Q: What does rev-vdW-DF2//r2SCAN+rVV10 give for the reaction Zr* + 4 F* + 4 NH3(g) → Zr(NH2)4(g) + 4 HF(g) at the added Zr atom (originally bonded to 6 F) on β-ZrF4(100) + 1 ZrF4 unit (cell area 1.54 nm²) (remark: r2SCAN+rVV10 missed its lab check on which materials etch)?
A: The overall reaction energy per atom removed is 6.46 eV.

Q: What does ωB97M-V//r2SCAN+rVV10 give for the reaction Al* + 3 F* + 2 Hdmae(g) → Al vacancy + AlF(dmae)2(g) + 2 HF(g) (dmae = 2-dimethylaminoethoxide) at a top Al atom (originally bonded to 5 F) on α-AlF3(01-12), 5c site (cell area 1.92 nm²) (remark: r2SCAN+rVV10 missed its lab check on which materials etch)?
A: The overall reaction energy per atom removed is 4.37 eV.

Task: estimate the r2SCAN+rVV10 result for the reaction Hf* + 4 F* + 2 CH3CN(g) → Hf vacancy + HfF4(CH3CN)2(g) at a top Hf atom (originally bonded to 6 F; already out on the surface, 6.3 Å from its lattice site) on HfO2(-111) (monoclinic, fluorinated surface, 18.3 F/nm²) (on a reconstructed surface, cell area 1.31 nm²) (remark: not checked against measurements; the surface has many rebuilt forms, and lower ones may exist; the surface is metastable, as it has a lower form).
Answer: overall reaction energy per atom removed 1.20 eV

Task: estimate the RPBE//r2SCAN+rVV10 result for the reaction Sc* + 3 F* + iPrOH(g) → Sc vacancy + ScF2(OiPr)(g) + HF(g) at a top Sc atom (originally bonded to 5 F) on 5-fold site on the ScF3(100) surface (cell area 1.62 nm²) (remark: r2SCAN+rVV10 missed its lab check on which materials etch; includes a rearrangement of the surface; the vacancy's form may be peculiar to r2SCAN+rVV10).
Answer: overall reaction energy per atom removed 5.17 eV